Computed values

With HSE06, we obtain for monoclinic Cu₃AlGa₂O₆ (space group C2/m, no. 12) an electron effective mass of 0.52 mₑ.
Calculations on tetragonal Li₂TlNO₄ (space group I-42m, no. 121) with LDA yield an electron effective mass of 0.74 mₑ.
Calculations on trigonal HfZr₂GeC₄ (space group P3m1, no. 156) with HLE17 (remark: doubtful) yield an electron effective mass of 0.62 mₑ.
With r2SCAN, we obtain for orthorhombic ScRhZn₂Cd₂ (space group Imm2, no. 44) (remark: doubtful: the gap is so narrow that the bands may be inverted) an electron effective mass of 0.93 mₑ.
With r2SCAN, we obtain for monoclinic Rb₃Tl₂InO₆ (space group C2/m, no. 12) an electron effective mass of 0.31 mₑ.
With r2SCAN, we obtain for triclinic AlPS₂Se₂ (space group P1, no. 1) an electron effective mass of 0.76 mₑ.
With PBEsol, we obtain for tetragonal NaCd₂GaS₄ (space group I-42m, no. 121) an electron effective mass of 0.18 mₑ.
Calculations on tetragonal NbBiO₅ (space group P4/n, no. 85) with r2SCAN yield an electron effective mass of 0.46 mₑ.
With optB88-vdW, we obtain for orthorhombic Sc₂S₂Se (space group Immm, no. 71) (remark: doubtful) an electron effective mass of 0.47 mₑ.
Calculations on monoclinic RbHBrI (space group Pm, no. 6) with LDA yield an electron effective mass of 0.37 mₑ.
With r2SCAN+SOC, we obtain for tetragonal MgCu₂SiSe₄ (space group I-42m, no. 121) an electron effective mass of 0.16 mₑ.
With LDA (VWN), we obtain for rhombohedral CaTlSeI (space group R3m, no. 160) an electron effective mass of 1.32 mₑ.
Calculations on rhombohedral zinc cyanamide (ZnCN₂) (space group R-3m, no. 166) with OFR2 yield an electron effective mass of 0.68 mₑ.
Calculations on rhombohedral cesium azide (CsN₃) (space group R-3m, no. 166) with r2SCAN yield an electron effective mass of 0.82 mₑ.
With PBEsol, we obtain for Cu2InAlSeS3 (space group P1) an electron effective mass of 0.12 mₑ.
With r2SCAN, we obtain for tetragonal Li₂CdPbO₄ (space group I-42m, no. 121) an electron effective mass of 0.24 mₑ.
With rVV10, we obtain for ZrSe2Br2 (space group C2/m) an electron effective mass of 0.54 mₑ.
Calculations on monoclinic Hg₂AtBr₃ (space group Cm, no. 8) with rVV10 yield an electron effective mass of 0.27 mₑ.
With rVV10, we obtain for monoclinic Sr₂K₃TlO₄ (space group Cm, no. 8) an electron effective mass of 1.14 mₑ.
With PBEsol, we obtain for monoclinic CsK₂Tl₃I₆ (space group Cm, no. 8) an electron effective mass of 0.36 mₑ.
Calculations on orthorhombic ordered Mg₀.₂Zn₀.₈Se₀.₈Te₀.₂ (space group Imm2, no. 44) with rVV10 yield an electron effective mass of 0.09 mₑ.
With mTASK, we obtain for RbAgH2Cl4 (space group I222) an electron effective mass of 0.74 mₑ.
With mBEEF, we obtain for monoclinic Cd₃Ga₃Sb₃SeS₂ (space group Cm, no. 8) an electron effective mass of 0.07 mₑ.
With MS2, we obtain for half-Heusler TiPdGe an electron effective mass of 1.02 mₑ.